Calculated properties

At the r²SCAN+rVV10 level, CrTeCl [P3m1] (remark: the magnetic order is undecided) shows a magnetic moment of 1.00 μ_B/atom.